Simulation summary

monoclinic ZrO<sub>2</sub> [P2<sub>1</sub>/c], neutral interstitial H atom, 24-atom cell, Zr-rich growth conditions / DFT-PBEsol (remark: doubtful: it includes the strain energy of another functional's geometry) / E<sub>form</sub>: 1.7 eV
In<sub>2</sub>Al<sub>4</sub>NP<sub>5</sub> [P1], neutral Al vacancy (site 3 of 4), 24-site supercell, all Δμ = 0 relative to the elemental phases / DFT (LDA) (remark: doubtful) / E<sub>form</sub>: 2.9 eV
CsSi [Cmcm], neutral interstitial N atom, 36-atom cell, Cs-rich growth conditions / DFT-PBEsol / E<sub>form</sub>: -0.3 eV
Zr<sub>6</sub>C<sub>5</sub>N [P-3m1], neutral Zr vacancy (site 1 of 3), 36-site supercell, all Δμ = 0 relative to the elemental phases / LAK (remark: doubtful: it includes the strain energy of another functional's geometry) / E<sub>form</sub>: 6.6 eV
Mg<sub>2</sub>TiSiO<sub>6</sub> [R3], neutral Mg vacancy (site 2 of 2), 40-site supercell, all Δμ = 0 relative to the elemental phases / DFT-r2SCAN / E<sub>form</sub>: 9.4 eV
ZnTe [I-4m2], neutral Zn vacancy, biaxially strained by -1.2% in the (001) plane, supercell of 32 atoms, zinc-rich / MACE-MPA-0 (machine-learned potential) / E<sub>form</sub>: 1.7 eV
GaAlN<sub>2</sub> [P3m1], neutral N vacancy (next to 1 Al and 3 Ga), 32-site supercell, all Δμ = 0 relative to the elemental phases / rSCAN (remark: doubtful: it includes the strain energy of another functional's geometry) / E<sub>form</sub>: 4.5 eV
SnGe7 [I-42m], neutral Sn vacancy, 32-atom cell, Sn-rich / DFT-PBE / E<sub>form</sub>: 2.3 eV